First-principles data

Calculations on Al2N (No. 166) with r2SCAN+D3(BJ) (remark: without LO-TO splitting) yield a maximum zone-center phonon frequency (no LO-TO splitting) of 608 cm-1.